DFT results

compound & case & method & remark & result \\
\hline
perovskite BiScO3 & stress-free, space group R3c, pseudocubic axes a ≤ b ≤ c, single domain at 0 K and fixed strain & GGA-PBEsol & not checked against measurements; the cell is polar, so this may be a frozen ferroelectric's response & permittivity between fields of ±1 MV/cm (along c) 42.2; polarization induced by 1 MV/cm (along c, in the stiffer sense) 3.36 μC/cm²; energy density stored at 1 MV/cm (along c, in the stiffer sense) 1.60 J/cm³; polarization induced by 1 MV/cm (along c, in the softer sense) 3.94 μC/cm²; energy density stored at 1 MV/cm (along c, in the softer sense) 2.01 J/cm³ \\
Ruddlesden-Popper Sr2TiO4 with 1 Ca for Sr in 4 formula units & stress-free, space group Cm, the ideal Ruddlesden-Popper cell's axes a ≤ b, single domain at 0 K and fixed strain & LDA & the same calculation in r2SCAN+rVV10 missed its lab check; the cell is polar, so this may be a frozen ferroelectric's response & permittivity between fields of ±1 MV/cm (along a) 64.1; polarization induced by 1 MV/cm (along a) 5.58 μC/cm²; energy density stored at 1 MV/cm (along a) 2.74 J/cm³ \\
rutile TiO2 & (110) film strained 25% of the way to the lattice of RhO2, space group Ima2, the ideal rutile cell's axes a ≤ b, single domain at 0 K and fixed strain & r²SCAN+rVV10 with PBEsol's Born charges and ε∞ & this method missed its lab check; its symmetry isn't settled; undoped rutile TiO2 comes out much too soft & permittivity between fields of ±1 MV/cm (normal to the film) 229; polarization induced by 1 MV/cm (normal to the film) 20.18 μC/cm²; energy density stored at 1 MV/cm (normal to the film) 7.78 J/cm³ \\
a (110) superlattice of perovskite SrTiO3 and BaZrO3 & 3 and 1 cation planes in turn, stress-free, space group Pmc21, pseudocubic axes a ≤ b, single domain at 0 K and fixed strain & GGA-PBEsol & the same calculation in r2SCAN+rVV10 missed its lab check; the cell is polar, so this may be a frozen ferroelectric's response; its symmetry isn't settled; omits the quantum motion that keeps real SrTiO3 non-polar & permittivity between fields of ±1 MV/cm (normal to the layers) 96.4; polarization induced by 1 MV/cm (normal to the layers) 8.45 μC/cm²; energy density stored at 1 MV/cm (normal to the layers) 4.12 J/cm³ \\
perovskite SrTiO₃ with 1 Ti replaced by Ge in a supercell of 8 formula units & stress-free R-3 reference state, axes apc ≤ bpc ≤ cpc, monodomain at 0 K, fixed-strain boundary conditions & r²SCAN+rVV10 with PBEsol's Born charges and ε∞ & this method missed its lab check; functionals disagree on whether it's polar; its symmetry isn't settled; omits the quantum motion that keeps real SrTiO3 non-polar & permittivity between fields of ±1 MV/cm (along c) 172; polarization induced by 1 MV/cm (along c) 15.18 μC/cm²; energy density stored at 1 MV/cm (along c) 5.20 J/cm³ \\
Ruddlesden-Popper phase Ca₂ZrO₄ & stress-free, space group Pbca, the ideal Ruddlesden-Popper cell's axes a ≤ b, single domain at 0 K and fixed strain & LDA & not checked against measurements & permittivity between fields of ±1 MV/cm (along b) 22.8; polarization induced by 1 MV/cm (along b) 1.93 μC/cm²; energy density stored at 1 MV/cm (along b) 0.97 J/cm³ \\
rutile-structured TiO₂ with 2 strontium substituted for titanium and 2 missing oxygen atoms per 8 formula units & minimum-energy configuration among those tried, relaxed to σ = 0, SG P1, ideal rutile axes a ≤ b, one domain, 0 K, constant strain & GGA-PBEsol & the same calculation in r2SCAN+rVV10 missed its lab check; the rutile cell is probably only metastable; the rutile cell is partly reconstructed; functionals give different forms of the rutile cell; undoped rutile TiO2 comes out much too soft & permittivity between fields of ±1 MV/cm (along c) 23.7; polarization induced by 1 MV/cm (along c) 2.01 μC/cm²; energy density stored at 1 MV/cm (along c) 1.00 J/cm³ \\
rutile phase of SnO₂ & stress-free, space group P42/mnm, the ideal rutile cell's axes a ≤ b, single domain at 0 K and fixed strain & GGA-PBEsol & the same calculation in r2SCAN+rVV10 missed its lab check; the gap is narrow, which makes responses unsure & permittivity between fields of ±1 MV/cm (along b) 13.6; polarization induced by 1 MV/cm (along b) 1.11 μC/cm²; energy density stored at 1 MV/cm (along b) 0.56 J/cm³ \\
Ruddlesden-Popper phase Sr₄Ti₃O₁₀ & (001) film at +3% biaxial strain, space group Aea2, the ideal Ruddlesden-Popper cell's axes a ≤ b, single domain at 0 K and fixed strain & GGA-PBEsol & the same calculation in r2SCAN+rVV10 missed its lab check; the Ruddlesden-Popper cell can't hold tilts that may lower it; the cell is polar, so this may be a frozen ferroelectric's response & permittivity between fields of ±1 MV/cm (normal to the film) 27.0; polarization induced by 1 MV/cm (normal to the film) 2.30 μC/cm²; energy density stored at 1 MV/cm (normal to the film) 1.15 J/cm³ \\
Ce-substituted anatase TiO₂ (2 Ce on Ti sites per 8 formula units) & one special quasirandom structure, unstressed, P-1, a ≤ b in the ideal anatase setting, single-domain constant-strain response at 0 K & GGA-PBEsol & the same calculation in r2SCAN+rVV10 missed its lab check; the anatase cell is partly reconstructed & permittivity between fields of ±1 MV/cm (along b) 86.2; polarization induced by 1 MV/cm (along b) 7.54 μC/cm²; energy density stored at 1 MV/cm (along b) 3.60 J/cm³ \\
perovskite SrSnO3 & (111) film at -2% biaxial strain, space group P21/c, pseudocubic axes a ≤ b ≤ c, single domain at 0 K and fixed strain & GGA-PBEsol & not checked against measurements & permittivity between fields of ±1 MV/cm (normal to the film) 16.7; polarization induced by 1 MV/cm (normal to the film) 1.39 μC/cm²; energy density stored at 1 MV/cm (normal to the film) 0.69 J/cm³ \\
rutile-phase TiO₂ doped substitutionally with 1 N in place of O and interstitially with 1 H per 8 formula units & energetically preferred among the configurations studied, no residual stress, space group No. 8 (Cm), a ≤ b (ideal rutile host axes), monodomain at 0 K with strain held fixed & r²SCAN+rVV10 with PBEsol's Born charges and ε∞ & this method missed its lab check; undoped rutile TiO2 comes out much too soft & permittivity between fields of ±1 MV/cm (along c) 252; polarization induced by 1 MV/cm (along c) 22.20 μC/cm²; energy density stored at 1 MV/cm (along c) 10.35 J/cm³ \\
anatase TiO2 with 1 Nd for Ti and 1 interstitial H in 8 formula units & lowest arrangement found, stress-free, space group P1, the ideal anatase cell's axes a ≤ b, single domain at 0 K and fixed strain & GGA-PBEsol & the same calculation in r2SCAN+rVV10 missed its lab check; the cell is polar, so this may be a frozen ferroelectric's response & permittivity between fields of ±1 MV/cm (along b) 56.9; polarization induced by 1 MV/cm (along b, in the stiffer sense) 4.86 μC/cm²; energy density stored at 1 MV/cm (along b, in the stiffer sense) 2.28 J/cm³; polarization induced by 1 MV/cm (along b, in the softer sense) 5.03 μC/cm²; energy density stored at 1 MV/cm (along b, in the softer sense) 2.38 J/cm³ \\
(001)-oriented TiO₂/HfO₂ superlattice in the rutile structure & 7 and 1 cation planes in turn, stress-free, space group Pmna, the ideal rutile cell's axes a ≤ b, single domain at 0 K and fixed strain & r²SCAN+rVV10 with PBEsol's Born charges and ε∞ & this method missed its lab check; undoped rutile TiO2 comes out much too soft & permittivity between fields of ±1 MV/cm (normal to the layers) 214; polarization induced by 1 MV/cm (normal to the layers) 18.88 μC/cm²; energy density stored at 1 MV/cm (normal to the layers) 8.59 J/cm³ \\
rutile TiO2 with 1 Y for Ti and 1 V for Ti in 8 formula units & lowest arrangement found, stress-free, space group Cm, the ideal rutile cell's axes a ≤ b, single domain at 0 K and fixed strain & LDA & the same calculation in r2SCAN+rVV10 missed its lab check; functionals give different forms of the rutile cell; the cell is polar, so this may be a frozen ferroelectric's response; undoped rutile TiO2 comes out much too soft & permittivity between fields of ±1 MV/cm (along c) 89.4; polarization induced by 1 MV/cm (along c, in the stiffer sense) 7.55 μC/cm²; energy density stored at 1 MV/cm (along c, in the stiffer sense) 3.70 J/cm³; polarization induced by 1 MV/cm (along c, in the softer sense) 8.11 μC/cm²; energy density stored at 1 MV/cm (along c, in the softer sense) 4.05 J/cm³ \\
rutile TiO2 with 1 Al for Ti and 1 Ta for Ti in 8 formula units & lowest arrangement found, (110) film clamped to the lattice of IrO2, space group Cm, the ideal rutile cell's axes a ≤ b, single domain at 0 K and fixed strain & r²SCAN+rVV10 with PBEsol's Born charges and ε∞ & this method missed its lab check; for one orientation of the dopants; seems to include a switch that may be irreversible; the cell is polar, so this may be a frozen ferroelectric's response; undoped rutile TiO2 comes out much too soft & permittivity between fields of ±1 MV/cm (normal to the film) 187; polarization induced by 1 MV/cm (normal to the film, in the stiffer sense) 7.76 μC/cm²; energy density stored at 1 MV/cm (normal to the film, in the stiffer sense) 3.86 J/cm³ \\
Dy-substituted anatase TiO₂ with 2 Dy on the Ti sublattice and 1 vacancy on the O sublattice per 12 f.u. & lowest-energy configuration found, relaxed to zero stress, space group P1, parent anatase axes with a ≤ b, single domain at 0 K and constant strain & LDA & the same calculation in r2SCAN+rVV10 missed its lab check; the anatase cell is partly reconstructed & permittivity between fields of ±1 MV/cm (along b) 27.6; polarization induced by 1 MV/cm (along b, in the stiffer sense) 2.34 μC/cm²; energy density stored at 1 MV/cm (along b, in the stiffer sense) 1.16 J/cm³; polarization induced by 1 MV/cm (along b, in the softer sense) 2.36 μC/cm²; energy density stored at 1 MV/cm (along b, in the softer sense) 1.18 J/cm³ \\
rutile phase of TiO₂ & (101) film strained 25% of the way to the lattice of MoO2, space group P1, the ideal rutile cell's axes, single domain at 0 K and fixed strain & GGA-PBEsol & the same calculation in r2SCAN+rVV10 missed its lab check; its symmetry isn't settled; undoped rutile TiO2 comes out much too soft & permittivity between fields of ±1 MV/cm (normal to the film) 402; polarization induced by 1 MV/cm (normal to the film, in the stiffer sense) 35.38 μC/cm²; energy density stored at 1 MV/cm (normal to the film, in the stiffer sense) 12.04 J/cm³ \\
perovskite CaTiO₃ with 4 Ti replaced by Hf in a supercell of 8 formula units & single quasirandom supercell, lattice fixed at its zero-stress parameters, P1 symmetry, a ≤ b ≤ c in pseudocubic notation, single-domain state at 0 K & GGA-PBEsol & the same calculation in r2SCAN+rVV10 missed its lab check; the cell is polar, so this may be a frozen ferroelectric's response; r2SCAN+rVV10 overestimates undoped CaTiO3's permittivity & permittivity between fields of ±1 MV/cm (along a) 56.6; polarization induced by 1 MV/cm (along a, in the stiffer sense) 4.83 μC/cm²; energy density stored at 1 MV/cm (along a, in the stiffer sense) 2.38 J/cm³; polarization induced by 1 MV/cm (along a, in the softer sense) 5.02 μC/cm²; energy density stored at 1 MV/cm (along a, in the softer sense) 2.49 J/cm³ \\
rock-salt MgO with 2 Be for Mg in 16 formula units & one quasi-random cell, (111) film at -1% biaxial strain, space group P1, pseudocubic axes a ≤ b ≤ c, single domain at 0 K and fixed strain & GGA-PBEsol & not checked against measurements; r2SCAN+rVV10 misses the rise in permittivity seen in real (Be,Mg)O films & permittivity between fields of ±1 MV/cm (normal to the film) 9.90; polarization induced by 1 MV/cm (normal to the film, in the stiffer sense) 0.79 μC/cm²; energy density stored at 1 MV/cm (normal to the film, in the stiffer sense) 0.39 J/cm³ \\
perovskite (SrTiO₃)_4 cell with 1 Sr missing and Nb occupying 2 of the Ti positions & lowest-energy configuration found, zero stress, space group C2, pseudocubic axes a ≤ b ≤ c, single-domain response at 0 K and constant strain & LDA & the same calculation in r2SCAN+rVV10 missed its lab check; the cell is polar, so this may be a frozen ferroelectric's response; omits the quantum motion that keeps real SrTiO3 non-polar & permittivity between fields of ±1 MV/cm (along a) 199; polarization induced by 1 MV/cm (along a) 17.51 μC/cm²; energy density stored at 1 MV/cm (along a) 6.16 J/cm³ \\
rutile-phase TiO₂ doped substitutionally with 1 Al in place of Ti and interstitially with 1 Li per 8 formula units & minimum-energy configuration among those tried, relaxed to σ = 0, SG P1, ideal rutile axes a ≤ b, one domain, 0 K, constant strain & GGA-PBEsol & the same calculation in r2SCAN+rVV10 missed its lab check; the cell is polar, so this may be a frozen ferroelectric's response; undoped rutile TiO2 comes out much too soft & permittivity between fields of ±1 MV/cm (along c) 116; polarization induced by 1 MV/cm (along c, in the stiffer sense) 9.71 μC/cm²; energy density stored at 1 MV/cm (along c, in the stiffer sense) 4.73 J/cm³; polarization induced by 1 MV/cm (along c, in the softer sense) 10.66 μC/cm²; energy density stored at 1 MV/cm (along c, in the softer sense) 5.36 J/cm³ \\
rutile-structured TiO₂ with 4 gallium substituted for titanium and 2 missing oxygen atoms per 8 formula units & minimum-energy configuration among those tried, relaxed to σ = 0, SG P1, ideal rutile axes a ≤ b, one domain, 0 K, constant strain & LDA & the same calculation in r2SCAN+rVV10 missed its lab check; the rutile cell is probably only metastable; undoped rutile TiO2 comes out much too soft & permittivity between fields of ±1 MV/cm (along a) 30.3; polarization induced by 1 MV/cm (along a, in the stiffer sense) 2.53 μC/cm²; energy density stored at 1 MV/cm (along a, in the stiffer sense) 1.25 J/cm³; polarization induced by 1 MV/cm (along a, in the softer sense) 2.66 μC/cm²; energy density stored at 1 MV/cm (along a, in the softer sense) 1.35 J/cm³ \\
perovskite BaTiO3 with 6 Zr for Ti in 8 formula units & one quasi-random cell, stress-free, space group P4mm, pseudocubic axes a ≤ b ≤ c, single domain at 0 K and fixed strain & r²SCAN+rVV10 with PBEsol's Born charges and ε∞ & not checked against measurements; the cell is polar, so this may be a frozen ferroelectric's response; its symmetry isn't settled & permittivity between fields of ±1 MV/cm (along b) 88.7; polarization induced by 1 MV/cm (along b) 7.77 μC/cm²; energy density stored at 1 MV/cm (along b) 3.52 J/cm³ \\